- Cs<sub>2</sub>PdBi<sub>2</sub> (space group Cmcm), (010) surface plane, outermost layer Cs, subsurface Cs and 2 Bi, from the bulk band edges: HSE06 CBM depth below vacuum 1.64 eV
- Hg2Cd3SeS4 (space group I-4m2), (1110) surface, ending in Hg2Cd3SeS4 over Hg2Cd3SeS4, from the bulk band edges: r²SCAN+rVV10 CBM depth below vacuum 5.35 eV
- Ba5CrN5 (space group C2/m), (110) surface, ending in N over Ba and Ba, from the bulk band edges: r²SCAN+rVV10 CBM depth below vacuum 2.09 eV
- BaSrMn<sub>2</sub>O<sub>6</sub> (space group P6<sub>3</sub>/mmc), (10-11) surface plane, outermost layer O (out of BaO<sub>3</sub>), subsurface Sr, from the bulk band edges: r²SCAN+U CBM depth below vacuum 3.15 eV